{"formula": "Ag₂HgSnSe₂S₂", "sg": "C2", "xc": "r2SCAN+D3(BJ)", "E_mix (ref. Ag₂HgSnS₄ and Ag₂HgSnSe₄, both I4̄2m) [meV per atom]": -0.836}